Calculated properties

Task: estimate the rev-vdW-DF2//r2SCAN+rVV10 result for the removal of one surface atom as SiCl4(g) on fully dehydroxylated, siloxane-bridged α-quartz SiO₂(0001) following uptake of 2.8 HCl/nm² on the clean surface (cell area 1.44 nm²) (remark: not checked against measurements; a rebuilt layer, which a real surface needn't reach; an upper bound).
Answer: removal energy (at the easiest site found, with any ligands taken from the surface) 5.69 eV